Simulation summary

a-HfO2 on a-InGaZnO4, Ga atom (bonded to 4 O at 1.93 to 2.12 Å; 1.5 Å from the defect's centre; 1.8 Å into the amorphous InGaZnO4 from the interface) at an O vacancy (charge 0; 0.9 Å into the amorphous InGaZnO4 from the interface) in a stack by HSE06 hybrid DFT (remark: one small model of the interface) → intrinsic-atomic-orbital (IAO) charge of Ga (ground state) 0.65 e
parallel bilayer of boron phosphide in Ab Ab stacking, stacking listed bottom to top, anions in uppercase by DFT-LDA (remark: not checked against measurements) → energy relative to Ab Bc stacking 55.52 meV per unit cell, interlayer spacing between the facing atomic planes 4.130 Å
monoclinic HfO2 [P21/c], Nb on Hf's site next to Si on Hf's site, charge 0, C1 symmetry, local vibrational mode: the 2nd highest of 2, mainly a stretch of O-Si by HSE06 at r²SCAN's lattice (remark: its lab check passed, but had no case like this; may lie within the host's longitudinal optical band) → harmonic wavenumber 873 cm-1
a-In–Ga–Zn–O with cation ratio In:Ga:Zn = 1:1:4, Zn atom (bonded to 5 O; 3.85 Å from the defect) at an O vacancy holding one H (charge +1; as H on metal; the missing O was bonded to 1 Ga and 2 Zn; nearest metals Ga at 1.8 Å, Zn at 2.1 Å, Zn at 2.8 Å, Zn at 3.2 Å and Zn at 3.3 Å) by LAK on r²SCAN geometries (remark: such values missed their lab check; a learned potential made the glass) → quadrupole coupling C_Q of ⁶⁷Zn 16.7 MHz